Calculated properties

The (010) surface plane of SrI₂ (strontium iodide) (Pbca) (22.7 Å film) was studied in HSE06, where its E_surf equals 0.17 J m⁻². A neutral missing S atom (3-fold site) in CaHf₄S₈ (R-3m) (26-atom cell) was studied in r²SCAN, where its average DOS within approximately ±0.4 eV of the Fermi level equals 0.409 states/eV per atom. Zn substituting for Fe in Fe₂TlSe₂ (I4/mmm) (1 in 10) was studied in WC, where its cell spin magnetic moment equals 30.76 μB and its largest on-site spin moment equals 3.124 μB. Within LDA, a neutral missing Se atom (site 6 of 7) in ordered Sn₀.₅Ge₀.₅S₀.₂₅Se₁.₇₅ (P3m1) (36-atom cell, from the pure elements) (remark: doubtful: it includes the strain energy of another functional's geometry) is found to have an E_form of 1.20 eV. Within vdW-DF-C09, a (10-10)-oriented IrCo₂NiGa₄ surface (R-3m) (3.6 Å film) (remark: doubtful) is found to have an E_vac − E_F of 4.24 eV. CaMg₂Tl₄Al₂ (C2/m) was studied in r²SCAN, where its average DOS within approximately ±0.4 eV of the Fermi level equals 0.362 states/eV per atom. a (110)-oriented Ti₂CoCu surface (Fm-3m) (8.4 Å film) was studied in GGA-PBEsol, where its average DOS within approximately ±0.2 eV of the Fermi level equals 1.018 states/eV per atom. Vanadium substituting for Ga in SC16 gallium(III) arsenide (1 in 16) was studied in r²SCAN, where its cell spin magnetic moment equals 2 μB and its largest on-site spin moment equals 2.028 μB. Within MEAM (force field), a (001)-oriented Pt₅Ni₇ surface (C2/m) (16.4 Å film) is found to have an E_surf of 1.93 J m⁻². Within GGA-PBEsol, a (100) film of Lu2Ni2In (about 7 Å thick) is found to have an E_vac − E_F of 3.37 eV. Within mBEEF, RhCo₂Ni₂Al₅ (P4/mmm) (remark: doubtful: it includes the strain energy of another functional's geometry) is found to have an E_form of -0.85 eV/atom. Within PBEsol+DMFT, Ti substituting for Cu in chalcopyrite CuBSe₂ (1 in 8) is found to have a maximum long-time d-shell magnetic moment in the paramagnetic phase of 2.520 μB and a highest instantaneous on-site magnetic moment of the d electrons of 2.704 μB.